Simulation summary

Formula, Space group, System, Theory, Remark, Result, experimental value
In5Sn, #12, +0.75% isotropic strain within the (010) plane, PET-OMat-S (machine-learned potential), -, ΔE vs. the undeformed cell 0.594 meV/atom; mean in-plane normal stress in the tension-positive convention 0.438 GPa, -
RhCo2, #164, +2% isotropic strain within the (0001) plane, DFT-PBEsol, -, mean atomic volume 12 Å³ per atom, -
cubic perovskite lead titanium oxide, -, -, TASK, -, theoretical band-gap energy 2.3 eV, -
SnGeSb4Te8, -, sheet, DFT-PBEsol, -, electron band mass 0.10 m0, -
In2AsSb, #156, -, DFT-PBE, without LO-TO splitting, top zone-centre optical mode 192 cm⁻¹, -
Sn2Pb3Si3, P3m1, -, MACE-MPA-0 (machine-learned potential), -, mean atomic volume 31 Å³ per atom, -
boron arsenide (BAs), -, 2D form, DFT (LDA), -, theoretical band-gap energy 0.7 eV, -
WMoN2, #9, "(001) in-plane biaxial strain of -3%, no out-of-plane cell relaxation", DFT-r2SCAN, -, DOS near E_F (about ±0.4 eV) 0.339 states/eV per atom; ΔE vs. the undeformed cell 44.72 meV/atom; mean in-plane normal stress in the tension-positive convention -24.87 GPa, -
trimanganese silicide (Mn3Si), #221, -, PW91, -, DOS near E_F (about ±0.2 eV) 1.077 states/eV per atom; average electron speed at the Fermi level 1.893 10⁵ m/s; spin polarization ratio near the Fermi energy 49.05 %; modulus of rigidity (Hill average) 52.58 GPa; Young's modulus (Voigt–Reuss–Hill average) 143.5 GPa; single-crystal elastic constant C11 189.2 GPa, -
Ge3Si7, Imm2, +0.8% biaxial strain in the (001) plane, Tersoff (force field), -, mean atomic volume 21 Å³ per atom, -
SiVP3, #62, -, DFT-PBE, -, unit cell dimension a 6.000 Å; lattice parameter b 9.624 Å; unit-cell edge length c 6.042 Å, -
Hf2N, P42/mnm, -, PET-MAD-S 1.6 (machine-learned potential), -, formation enthalpy -1.4 eV/atom, -
MgPbN2, R-3m, -, DFT-PBEsol, -, frequency of the lowest Γ-point optical mode (negative values denote imaginary frequencies) 161.9 cm⁻¹, -
Cd4Se2STe, #25, +3% axial strain in the [100] direction, DFT-PBE, -, theoretical minimum direct band gap 0.440 eV, -
CoRuV4, #123, -, AM05, -, D(E_F) 1.577 states/eV per atom, -
L10 TiGa, #123, +2.4% axial strain in the [001] direction, MACE-MPA-0 (machine-learned potential), without LO-TO splitting, top zone-centre optical mode 231 cm⁻¹, -
AlVAs2I2, Cm, -1.5% uniaxial strain along [010], PBE+D3(BJ), -, largest As–ligand distance in the first coordination shell 2.598 Å; mean transverse strain ε_trans 0.152 %, -
Li6NCl3, #87, -, PBEsol+D3(BJ), -, electron band mass 0.41 m0, -
InAlPSb, #160, +4.5% isotropic strain within the (0001) plane, DFT-r2SCAN, doubtful, DOS near E_F (about ±0.2 eV) 0.029 states/eV per atom, -
ZrTiO4, Pmn21, +1% biaxial strain in the (001) plane, DFT-PBEsol, -, unit cell dimension a 3.931 Å; lattice parameter b 6.296 Å; unit-cell edge length c 9.116 Å; calculated density 2.990 g/cm^3; mean nearest-neighbor separation 1.887 Å; shortest O–neighbor distance in the first coordination shell 1.797 Å, "unstrained ZrTiO4 (orthorhombic, Pbcn): density = 5.15 g/cm³ (theoretical density from unit cell)"
SnSiO4, #216, -, HSEsol, -, theoretical minimum direct band gap 4.851 eV, -
C3Si2, #160, "(0001) in-plane biaxial strain of +1.5%, no out-of-plane cell relaxation", GFN1-xTB (tight binding), -, directionally averaged hole effective mass (harmonic mean) 0.941 m0, -
GeSiC2, #187, -, rev-vdW-DF2, -, unit cell dimension a 3.170 Å; unit-cell edge length c 6.922 Å; calculated density 3.439 g/cm^3; mean nearest-neighbor separation 1.830 Å; shortest Ge–neighbor distance in the first coordination shell 1.830 Å; largest Ge–ligand distance in the first coordination shell 1.830 Å, -
B2NP, #160, "(11-20) in-plane biaxial strain of +1.6%, no out-of-plane cell relaxation", DFT (LDA), without LO-TO splitting, top zone-centre optical mode 969 cm⁻¹, -